Computed values

| compound | space group | case | theory | max. long-lived d moment (PM state) [μB] | max. instantaneous d moment [μB] |
|---|---|---|---|---|---|
| NiCuIn3 | #156 | substitutional zinc on the indium site (next to 3 Cu, 6 In and 2 Ni), sublattice concentration 1/18 | PBEsol+DMFT | 0.031 | 0.937 |